Q: What does HSE give for missing O atom with 2 F atoms added, near the boundary of amorphous HfO₂ on amorphous SiO₂ (1.2 Å into the amorphous HfO2 from interface 1) (remark: one site in one model; a nearby site is lower; a lower state of another sort isn't counted; a lower structure may be missing; includes a wider rearrangement of the stack; not checked against measurements)?
A: The binding energy (positive if bound) relative to 2 separate atoms of interstitial F 4.7 Å into the amorphous HfO₂, Fermi level at the VBM of amorphous HfO₂ is 2.50 eV.